Mo2Cr3Fe (space group R-3m), at 4 GPa
functional: HSE06
cell volume per atom: 12.2 Å3/atom

Al9Mo2W (space group Fmmm)
functional: WC
cell volume per atom: 15.0 Å3/atom

BaPd2Sn (space group R-3m)
functional: AM05
min. optical phonon freq. at Γ (imag. as negative): 56.59 1/cm

MgPd5 (space group Cmmm), +1.2% biaxial strain in the (001) plane
functional: rMS-RPBEl
electronic DOS in a window of about ±0.2 eV centered on the Fermi energy: 1.011 states/eV per atom
strain-induced change in total energy: 2.008 meV/atom
average in-plane normal stress (+ tensile, − compressive): 1.630 GPa

Al2AuNb (space group P4/mmm), +1% biaxial strain in the (100) plane
functional: HSE06
calculated Eg: 0.00 eV

CuMgSc (space group I4mm)
functional: PBEsol
bulk modulus: 63 GPa

FeGa2Si (space group P63/mmc), -3.6% biaxial strain in the (0001) plane
functional: HSE06
calculated Eg: 0.00 eV

AsNb3Si5 (space group C2), on the lattice of Nb3Ge5As
functional: PET-OMat-S (machine-learned potential)
remark: without LO-TO splitting
highest Γ-point phonon frequency: 331 1/cm

GaNb6Ti (space group Amm2)
functional: HSE03+SOC
calculated Eg: 0.00 eV

L21 GaHfNi2
functional: LDA
remark: without LO-TO splitting
highest Γ-point phonon frequency: 201 1/cm

As2BaCu4 (space group R-3m)
functional: PBEsol
formation energy per atom: -0.35 eV atom⁻¹

Cr3Ge (space group Pm-3n), -3% biaxial strain in the (111) plane
functional: r2SCAN
electronic DOS in a window of about ±0.2 eV centered on the Fermi energy: 0.708 states/eV per atom
strain-induced change in total energy: 33.54 meV/atom
average in-plane normal stress (+ tensile, − compressive): -15.96 GPa

Fe2IrAl3 (space group P4/mmm)
functional: PBEsol
cell parameter a: 2.900 Å
c lattice constant: 8.642 Å
theoretical density: 8.792 g/cc
average nearest-neighbor distance ⟨dNN⟩: 2.488 Å
average distance from Ir to its 14 nearest neighbors: 2.723 Å

KC4N3 (potassium tricyanomethanide) (space group P-1)
functional: SCAN
remark: doubtful: it includes the strain energy of another functional's geometry
formation energy per atom: 0.02 eV atom⁻¹

Mg2AlGa3O8 (space group R-3m), +3% shear strain between [11-20] and [1-100]
functional: r2SCAN
total (electronic + ionic) dielectric constant: 9.2

SnPbGe4 (space group Cm)
functional: r2SCAN
cell volume per atom: 27.5 Å3/atom